Simulation summary

GGA-PBEsol predicts that a substitutional Mn impurity at the Ta site in trigonal tantalum disilicide (TaSi2) (P3_212) (on 1 of 9 sublattice sites) has a D(E) averaged from about 0.4 eV below to about 0.4 eV above E_F of 0.318 states/eV per atom. r2SCAN meta-GGA gives rhombohedral scandium(III) telluride (Sc2Te3) (R-3c) a formation enthalpy of -1.4 eV/atom. r2SCAN meta-GGA predicts that a substitutional W impurity at the Cr site (13-fold site) in tetragonal Cr3Ru (P4/mmm) (on 1 of 24 sublattice sites) (remark: doubtful) has a D(E) averaged from about 0.4 eV below to about 0.4 eV above E_F of 0.729 states/eV per atom, a spin polarization ratio near the Fermi energy of 48.64 %, a cell spin magnetic moment of 13.41 μB and a largest local spin magnetic moment μ_spin of 2.056 μB. mBEEF gives a neutral Ru-on-Al antisite (4-fold site) in rhombohedral RuPtAl4 (R-3m) (periodic cell with 24 atoms) a D(E) averaged from about 0.4 eV below to about 0.4 eV above E_F of 0.503 states/eV per atom. GGA-PBEsol predicts that a neutral vacancy on the Mg sublattice (site 2 of 2) in orthorhombic Mg3Cd4ZnO8 (Pmm2) (periodic cell with 32 atoms) (remark: doubtful: the moment doesn't fit the electron count, so bands are partly filled on this k-mesh) has a cell spin magnetic moment of 1.624 μB and a largest local spin magnetic moment μ_spin of 0.204 μB. r2SCAN meta-GGA gives Ti6PdSb2 (P31m) a D(E) averaged from about 0.4 eV below to about 0.4 eV above E_F of 0.832 states/eV per atom. HSE12s predicts that the (001) surface of NiSb2 (Pa-3) (9.3 Å film) has a computed VBM–CBM gap of 0.0 eV. GGA-PBEsol gives rhombohedral In3Al2P4Sb (R3m) (remark: without LO-TO splitting) an ω_max(Γ) of 433 cm-1.